Computed values

silicon carbodiimide nitride [Aea2, no. 41], copper incorporated on the silicon sublattice
functional: HSE06
nearest-neighbour Cu–N distance, charge state -2: 1.92 angstrom
Δr(Cu) from the lattice site, q = -2: 0.24 angstrom
nearest-neighbour Cu–N distance, charge state -3: 1.94 angstrom
Δr(Cu) from the lattice site, q = -3: 0.29 angstrom